Calculated properties

| Formula | Symmetry | System | Method | Remark | Result |
|---|---|---|---|---|---|
| Pca2₁ Hf0.5Zr0.5O2 with Ba on 6.25% and Nb on 12.5% of the cation sites | - | cell relaxed to zero stress, single Hf13Zr13Nb4Ba2O64 SQS, all units switched together via the tetragonal structure | HSE06 on r2SCAN+rVV10 geometries | - | calculated bandgap energy (at the transition state) 4.19 eV |
| Al1 Sb1 | F-43m, no. 216 | Sb PKA, PKA coordinated by 4 Al, 144-atom supercell, 0 K, recoil direction [-0.2 -1 -0.57], 29° from the direction to a bonded neighbor, impact parameter 1.3 Å with the Al atom 2.3 Å ahead, single trajectory, PKA energy 17.2 eV | PBEsol on r2SCAN geometries | not checked against measurements | trajectory's peak potential energy above that of the defect-free crystal 12.12 eV |
| diamond (C) | - | Be-Mg pair (Be_C–Mg_C), charge -1, spin 1/2, about Cs symmetry, nucleus: C with 3 C at 1.49 to 1.51 Å and 1 Mg at 1.94 Å, 2.83 Å from the atom with the most spin, mean of 2 alike | DFT-HSE06 | - | ¹³C isotropic hyperfine parameter a_iso 31.3 MHz; anisotropic ¹³C HFC A_aniso (A∥ = A_iso + 2A_aniso) 12.0 MHz; site spin magnetisation (Voronoi-cell integration) 0.100 electrons; N_s↑ − N_s↓ in the atom's PAW sphere 0.006 electrons; p-projected spin magnetization within the atom's PAW sphere 0.063 electrons |
| decomposition of CH3C* into CH2C* and H* over Ni/Si-terminated NiSi(010) (lattice constants ordered b < a < c) | - | - | r2SCAN+rVV10//rev-vdW-DF2 | not checked against measurements | surface reaction energy ΔE, each adsorbate in its own cell -0.32 eV |
| gas-phase protolysis Ti(N(CH3)2)3Cp + CH3OH → Ti(N(CH3)2)2(CH3O)Cp + HN(CH3)2 | - | - | ωB97X-D3(BJ) | - | Ti–O internuclear separation for the new bond in the first-listed product 1.82 Å; first-product Mayer bond order for the newly created Ti–O bond 0.97; Ti Hirshfeld charge (first product) 0.45 e; r(H–N) for the bond formed in the second product 1.01 Å; H-N Mayer BO (bond formed, product 2) 0.98 |
| CH3OH* → CH3* + OH* on the Si-terminated ZrSi2(021) surface (c < a < b) | - | - | harmonic transition-state theory on RPBE//rev-vdW-DF2 | a lower path, on which other bonds change too, may exist | 200 °C forward rate constant, log10(k/s⁻¹) -0.2; 300 °C forward rate constant, log10(k/s⁻¹) 2.2; 400 °C forward rate constant, log10(k/s⁻¹) 4.0; log10 k_b (s⁻¹ per site, unit coverages) at 300 °C -15.7; base-10 logarithm of the reactive sticking coefficient at 300 °C -12.7 |
| BH3 on (CH3)3CN-precovered Mo(321) (3.0 (CH3)3CN/nm²) | - | A = 1.67 nm² | RPBE//rev-vdW-DF2 | the same calculation in rev-vdW-DF2 missed its lab check on clean surfaces; the layer rearranges into a lower form than its reference; the search may have missed a lower arrangement of the layer; the clean surface's cell may differ in width | adsorption energy penalty vs. the clean surface (positive = weaker binding) -0.06 eV |
| bare Cu(111) | - | band of the N-C stretch of C bonded to two C and N (mixed with the C-C stretch of CH bonded to two C; one mode per cell) at the reacting site after the step aniline → NHPh* + H* (aniline dissociates at a bond to H), 0.9 nm² cell | DFT-PBEsol | the product may have lower forms | average length of the bonds undergoing the stretching vibration 1.404 Å |
| N-decorated O vacancy near the interface of Al2O3 with 4H-SiC(0001) | - | d = 0.8 Å into a-Al2O3 from interface 1, 4H-SiC(0001) Si face / a-Al2O3 | HISS | one site in one model; includes a wider rearrangement of the stack; not checked against measurements | binding energy of N relative to a free N atom (positive if bound), charge state 0 before and after binding 5.70 eV; E_bind(N) (isolated-atom reference, exothermic positive, E_F at midgap of 4H-SiC) 6.29 eV; N binding energy E_b (free-atom reference, positive if bound, E_F at the 4H-SiC CBM) 8.13 eV |
| (10-10) surface of GaN with one NH2 group on each outermost gallium atom and one hydrogen atom on each outermost nitrogen atom | - | reaction N-H* + InMe3 → N-InMe2* + CH4 (first ligand exchange), simulation cell of area 0.99 nm² | RPBE//r2SCAN+rVV10 | r2SCAN+rVV10 missed its lab check on barriers; a lower path may exist | ΔE‡ relative to the adsorbed reactants 1.35 eV; barrier height measured from the separated reactants 1.51 eV; back-reaction barrier from the surface-bound products 1.73 eV; overall E_a (max. rise from any state to a later state, incl. desorption) 1.51 eV |
| monoclinic ZrO2 | - | Mg-Nb pair (Mg_Zr–Nb_Zr), charge -2, spin 1/2, about C1 symmetry, nucleus: Zr with 7 O at 2.06 to 2.28 Å, 3.44 Å from the atom with the most spin | PBEsol on HSE06 geometries | not checked against measurements | quadrupolar coupling constant of ⁹¹Zr -22.3 MHz |
| reaction Ir(MeCp)(cod)(g) + 51/10 N2H4(g) → Ir(s) + 51/5 HCN(g) + 7 H2(g) + 19/5 CH4(g) | - | cod: 1,5-cyclooctadiene | r2SCAN+rVV10//rev-vdW-DF2 | this method missed its lab check, putting depositions too far uphill | E_elec(products) − E_elec(reactants) 9.53 eV; reaction Gibbs energy at 200 °C with all gaseous species at partial pressures of 1 bar -3.67 eV; reaction Gibbs energy at 300 °C with all gaseous species at partial pressures of 1 bar -5.88 eV; reaction Gibbs energy at 400 °C with all gaseous species at partial pressures of 1 bar -8.11 eV |
| [Fe(C2H8N2)(OH)(H2O)3]⁺ in aqueous solution | - | distorted octahedral, quintet, ligand bound by 2 amine N; ligand, in any protonation state: ethylenediamine | ωB97M-V/SMD//B3LYP-D4 with no outer waters | - | ε_HOMO -8.021 eV; E_LUMO (possibly a diffuse state) 0.541 eV; implicit solvation energy -318.0 kJ/mol; electric dipole moment μ (centre-of-mass origin) 7.51 D |
| an O vacancy with added 2 F near the interface of amorphous La2O3 on amorphous SiO2 | - | 0.5 Å into the amorphous La2O3 from interface 1 | DFT-r2SCAN | one site in one model; a nearby site is lower; a lower state of another sort isn't counted; a lower structure may be missing; not checked against measurements | binding energy (positive if bound) relative to 2 separate atoms of interstitial F 4.8 Å into the amorphous SiO2, Fermi level at the VBM of amorphous La2O3 6.60 eV |
| amorphous indium gallium oxide with an atomic In:Ga ratio of 1:2 | - | Ga atom (bonded to 4 O; 3.53 Å from the defect) at an O vacancy with one H 3.4 Å away (charge +1; as H on metal; the missing O was bonded to 1 In and 3 Ga; the metals nearest to the vacant site are Ga at 1.8 Å, Ga at 2.0 Å, Ga at 2.2 Å, In at 2.7 Å and Ga at 3.3 Å) | DFT-r2SCAN | not checked against measurements; a learned potential made the glass; without the cell's charged background, about 0.2 eV higher per unit of positive charge; with the core hole its sign may differ | initial-state Ga 1s core-level binding energy shift relative to the Ga average in the defect-free film 0.19 eV; Ga 1s BE shift (initial state only, same atom, defective minus pristine) 0.04 eV |
| In-Ga-Zn oxide (amorphous, 3:2:1 metal atomic ratio) | - | O atom (bonded to 3 In and 1 Ga; 3.19 Å from the defect) at interstitial H (charge -1; as a hydroxyl; nearest metals Ga at 2.4 Å, In at 2.7 Å, Ga at 2.8 Å, Ga at 3.0 Å and Ga at 3.0 Å) | LAK on r2SCAN geometries | such values missed their lab check; a learned potential made the glass; metals trap two of the electrons, and in HSE06 such forms are almost never as stable as charge +1 | ¹⁷O quadrupole coupling C_Q (eQV_zz/h) 1.01 MHz |